Computed values

DD-PBE0 on HSE06 geometries gives an oxygen–tin defect pair (OC–SnC) in cubic diamond (C) (charge +1, spin 1/2, about Cs symmetry, nucleus: C with 4 C at 1.53 to 1.55 Å, 2.35 Å from the atom with the most spin) an isotropic ¹³C hyperfine coupling a of 21.0 MHz, an axial ¹³C hyperfine coupling b (A∥ = a + 2b) of 3.11 MHz and a net spin on the atom (in its Voronoi cell) of 0.024 electrons.